Simulation summary

Crystal; Space group; Case; Theory; Remark; Result
Be8SnSi8Sb15; C2, #5; -; HSEsol; -; heat of formation 0.05 eV per atom
InAsS3; Cmc21, #36; -; rev-vdW-DF2; -; atomic volume 21.9 Å³/atom
In31TaS32 (indium tantalum sulfide); Cm, #8; -; r2SCAN; -; heat of formation -0.67 eV per atom
CdIn2GeAs4; I-42m, #121; -; HSE06+D3; -; atomic volume 25.8 Å³/atom
CaRh6Si3As; P-6m2, #187; -; r2SCAN; -; total magnetic moment per atom 0.00 Bohr magnetons per atom
Mg3PdCu; P213; -; r²SCAN+rVV10; -; "modulus of elasticity in shear 20 GPa; Young's modulus of elasticity 56 GPa"
Ta2GaC MAX phase; -; -; r2SCAN; -; "elongation of the Wulff shape 1.25; flatness of the crystal's equilibrium form 1; proportion of the equilibrium particle surface occupied by the dominant facet type 50 %; average surface energy γ_avg of the Wulff particle 2.31 J m⁻²; E_form (5 nm NP) -0.314 eV per atom; particle sphericity from the Wulff construction 0.93"
Y16Zn7CrS32 (yttrium zinc chromium sulfide); P-43m, #215; (100) surface plane; r2SCAN; may be polar; γ_surf 0.74 J m⁻²
La2(CN2)3(21-1) slab; C2/c, #15; -; r2SCAN; -; γ_surf 0.52 J m⁻²
WO3 (tungsten oxide); P21/c, #14; Zn_i; the study of a defect in HSE06 (with r²SCAN's lattice and size correction); -; HSE06 depth of the defect's deepest level from the nearer band edge 0.41 eV
YRu2B2 (yttrium ruthenium boride); Fddd, #70; (101) surface plane; r2SCAN; on (101), O next to Y, H to B and Y; "DFT-r2SCAN reaction barrier for H2O dissociation from the adsorbed molecular precursor 0.11 eV; r2SCAN transition-state energy for H2O dissociation -1.029 eV"
YSeF; Cmcm; -; r2SCAN; -; total magnetic moment per atom 0.00 Bohr magnetons per atom
TlCuZrTe3 (thallium copper zirconium telluride); Cmcm, #63; -; r2SCAN; -; "ρ_calc 7.12 g/cm³; ΔE vs. competing phases -9 meV atom⁻¹; atomization energy per atom 3.77 eV per atom"
Y5S7 (yttrium sulfide); C2/m, #12; -; r²SCAN+rVV10; -; "modulus of elasticity in shear 42 GPa; Young's modulus of elasticity 108 GPa"
Mg-Ga compound Mg7Ga; P-6m2, #187; (0001) surface plane; RPBE; -; energy of hydrogen adsorption with the revised Perdew–Burke–Ernzerhof (RPBE) functional -0.06 eV
Ni5Zn2Si; Cmmm; (110) surface, no spin; r2SCAN; -; γ_surf 2.03 J m⁻²